Compound & Space group & Method & Result \\
\hline
Hf1 O1 Zr2 & Pnna & DFT-r2SCAN & adsorption energy E_ads of H at the r2SCAN level -1.33 eV \\
Gd2 Os1 & I4/mmm & DFT-r2SCAN & bulk modulus B_0 57 GPa \\
Bi1 Pt1 Sn1 & P2/m & DFT-r2SCAN & magnetic moment per atom 0.00 μ_B/atom \\
Cd1 Ge1 In2 N4 (210) & Pmn2_1 & r2SCAN+rVV10 & surface energy per unit area 1.74 J m⁻² \\